Simulation summary

Crystal	Symmetry	Functional	Remark	Result
TiTaCN	P4/mmm, tetragonal	DFT-PBEsol	-	ρ0λ averaged over transport directions 7.098 10⁻¹⁶ Ω m²; basal-plane ρλ 7.177 10⁻¹⁶ Ω m²; ρλ along the c-axis 6.947 10⁻¹⁶ Ω m²; νH 0.236; isotropic aggregate VP 7.561 km/s; transverse elastic wave velocity in the polycrystal 4.442 km/s
NbSiC2	R3m	DFT-PBEsol	-	ρ0λ averaged over transport directions 13.85 10⁻¹⁶ Ω m²; basal-plane ρλ 14.76 10⁻¹⁶ Ω m²; ρλ along the c-axis 12.33 10⁻¹⁶ Ω m²; νH 0.328; isotropic aggregate VP 7.845 km/s; transverse elastic wave velocity in the polycrystal 3.973 km/s
TaNbSi	P3m1, trigonal	DFT-PBEsol	-	ρ0λ averaged over transport directions 12.63 10⁻¹⁶ Ω m²; basal-plane ρλ 11.25 10⁻¹⁶ Ω m²; ρλ along the c-axis 16.71 10⁻¹⁶ Ω m²; νH 0.394; isotropic aggregate VP 4.796 km/s; transverse elastic wave velocity in the polycrystal 2.009 km/s
NbAgCuAl	P4mm, tetragonal	DFT-PBEsol	-	ρ0λ averaged over transport directions 14.27 10⁻¹⁶ Ω m²; basal-plane ρλ 12.01 10⁻¹⁶ Ω m²; ρλ along the c-axis 22.88 10⁻¹⁶ Ω m²; νH 0.308; isotropic aggregate VP 5.431 km/s; transverse elastic wave velocity in the polycrystal 2.861 km/s
WNbC	R3m, rhombohedral	DFT-PBEsol	-	ρ0λ averaged over transport directions 8.068 10⁻¹⁶ Ω m²; basal-plane ρλ 7.981 10⁻¹⁶ Ω m²; ρλ along the c-axis 8.247 10⁻¹⁶ Ω m²; νH 0.363; isotropic aggregate VP 5.584 km/s; transverse elastic wave velocity in the polycrystal 2.586 km/s
MoRuNiAl	P4mm, tetragonal	DFT-PBEsol	-	ρ0λ averaged over transport directions 8.867 10⁻¹⁶ Ω m²; basal-plane ρλ 7.144 10⁻¹⁶ Ω m²; ρλ along the c-axis 17.13 10⁻¹⁶ Ω m²; νH 0.293; isotropic aggregate VP 6.461 km/s; transverse elastic wave velocity in the polycrystal 3.495 km/s
TaMoN2	P-6m2	DFT-PBEsol	-	ρ0λ averaged over transport directions 8.675 10⁻¹⁶ Ω m²; basal-plane ρλ 9.109 10⁻¹⁶ Ω m²; ρλ along the c-axis 7.919 10⁻¹⁶ Ω m²; νH 0.268; isotropic aggregate VP 7.165 km/s; transverse elastic wave velocity in the polycrystal 4.032 km/s
VMoCSi	P3m1, trigonal	DFT-PBEsol	-	ρ0λ averaged over transport directions 11.62 10⁻¹⁶ Ω m²; basal-plane ρλ 10.83 10⁻¹⁶ Ω m²; ρλ along the c-axis 13.60 10⁻¹⁶ Ω m²; νH 0.297; isotropic aggregate VP 7.712 km/s; transverse elastic wave velocity in the polycrystal 4.145 km/s
AgAl	P6_3/mmc, hexagonal	DFT-PBEsol	-	ρ0λ averaged over transport directions 9.923 10⁻¹⁶ Ω m²; basal-plane ρλ 9.424 10⁻¹⁶ Ω m²; ρλ along the c-axis 11.10 10⁻¹⁶ Ω m²; νH 0.365; isotropic aggregate VP 4.600 km/s; transverse elastic wave velocity in the polycrystal 2.118 km/s
AuPd2In	P3m1	DFT-PBEsol	-	ρ0λ averaged over transport directions 10.80 10⁻¹⁶ Ω m²; basal-plane ρλ 9.596 10⁻¹⁶ Ω m²; ρλ along the c-axis 14.44 10⁻¹⁶ Ω m²; νH 0.413; isotropic aggregate VP 3.695 km/s; transverse elastic wave velocity in the polycrystal 1.421 km/s
IrCuAl	P3m1	DFT-PBEsol	-	ρ0λ averaged over transport directions 10.26 10⁻¹⁶ Ω m²; basal-plane ρλ 9.568 10⁻¹⁶ Ω m²; ρλ along the c-axis 12.01 10⁻¹⁶ Ω m²; νH 0.314; isotropic aggregate VP 5.125 km/s; transverse elastic wave velocity in the polycrystal 2.669 km/s
TaNb2	I4/mmm, tetragonal	DFT-r2SCAN	-	ρ0λ averaged over transport directions 4.648 10⁻¹⁶ Ω m²; basal-plane ρλ 4.330 10⁻¹⁶ Ω m²; ρλ along the c-axis 5.446 10⁻¹⁶ Ω m²; νH 0.392; isotropic aggregate VP 4.635 km/s; transverse elastic wave velocity in the polycrystal 1.954 km/s
HfNbC2	P4/mmm, tetragonal	DFT-r2SCAN	-	ρ0λ averaged over transport directions 10.08 10⁻¹⁶ Ω m²; basal-plane ρλ 10.79 10⁻¹⁶ Ω m²; ρλ along the c-axis 8.916 10⁻¹⁶ Ω m²; νH 0.197; isotropic aggregate VP 7.351 km/s; transverse elastic wave velocity in the polycrystal 4.518 km/s
CuAl	Pmmn, orthorhombic	DFT-r2SCAN	doubtful	ρ0λ averaged over transport directions 11.71 10⁻¹⁶ Ω m²
HfWN	P3m1, trigonal	DFT-r2SCAN	-	ρ0λ averaged over transport directions 12.98 10⁻¹⁶ Ω m²; basal-plane ρλ 13.33 10⁻¹⁶ Ω m²; ρλ along the c-axis 12.33 10⁻¹⁶ Ω m²; νH 0.281; isotropic aggregate VP 5.367 km/s; transverse elastic wave velocity in the polycrystal 2.963 km/s
RhCuAl2	P4/mmm, tetragonal	DFT-PBEsol	-	ρ0λ averaged over transport directions 11.51 10⁻¹⁶ Ω m²; basal-plane ρλ 15.37 10⁻¹⁶ Ω m²; ρλ along the c-axis 7.655 10⁻¹⁶ Ω m²; νH 0.309; isotropic aggregate VP 6.132 km/s; transverse elastic wave velocity in the polycrystal 3.220 km/s
TiTaGe2	P4/mmm, tetragonal	DFT-PBEsol	-	ρ0λ averaged over transport directions 12.66 10⁻¹⁶ Ω m²; basal-plane ρλ 13.08 10⁻¹⁶ Ω m²; ρλ along the c-axis 11.89 10⁻¹⁶ Ω m²; νH 0.331; isotropic aggregate VP 4.895 km/s; transverse elastic wave velocity in the polycrystal 2.459 km/s
Ag2CuAl	P3m1, trigonal	DFT-PBEsol	-	ρ0λ averaged over transport directions 10.04 10⁻¹⁶ Ω m²; basal-plane ρλ 9.212 10⁻¹⁶ Ω m²; ρλ along the c-axis 12.26 10⁻¹⁶ Ω m²; νH 0.358; isotropic aggregate VP 4.506 km/s; transverse elastic wave velocity in the polycrystal 2.117 km/s
Ti2CAs	R-3m, rhombohedral	DFT-PBEsol	-	ρ0λ averaged over transport directions 8.920 10⁻¹⁶ Ω m²; basal-plane ρλ 7.358 10⁻¹⁶ Ω m²; ρλ along the c-axis 15.50 10⁻¹⁶ Ω m²; νH 0.381; isotropic aggregate VP 6.327 km/s; transverse elastic wave velocity in the polycrystal 2.778 km/s
AgLa	Pm-3m, cubic	DFT-PBEsol	-	ρ0λ averaged over transport directions 10.07 10⁻¹⁶ Ω m²
WGeTa	I4mm, tetragonal	DFT-PBEsol	-	ρ0λ averaged over transport directions 8.342 10⁻¹⁶ Ω m²; basal-plane ρλ 10.50 10⁻¹⁶ Ω m²; ρλ along the c-axis 5.910 10⁻¹⁶ Ω m²; νH 0.338; isotropic aggregate VP 4.668 km/s; transverse elastic wave velocity in the polycrystal 2.309 km/s
WGeTi	I4mm, tetragonal	DFT-PBEsol	-	ρ0λ averaged over transport directions 18.09 10⁻¹⁶ Ω m²; basal-plane ρλ 20.47 10⁻¹⁶ Ω m²; ρλ along the c-axis 14.68 10⁻¹⁶ Ω m²; νH 0.277; isotropic aggregate VP 5.501 km/s; transverse elastic wave velocity in the polycrystal 3.055 km/s
Ru2RhPt	I4/mmm, tetragonal	DFT-r2SCAN	-	ρ0λ averaged over transport directions 3.892 10⁻¹⁶ Ω m²; basal-plane ρλ 3.973 10⁻¹⁶ Ω m²; ρλ along the c-axis 3.740 10⁻¹⁶ Ω m²; νH 0.252; isotropic aggregate VP 6.099 km/s; transverse elastic wave velocity in the polycrystal 3.510 km/s
TiTaC2	P4/mmm, tetragonal	DFT-r2SCAN	-	ρ0λ averaged over transport directions 9.434 10⁻¹⁶ Ω m²; basal-plane ρλ 9.507 10⁻¹⁶ Ω m²; ρλ along the c-axis 9.290 10⁻¹⁶ Ω m²; νH 0.198; isotropic aggregate VP 7.878 km/s; transverse elastic wave velocity in the polycrystal 4.835 km/s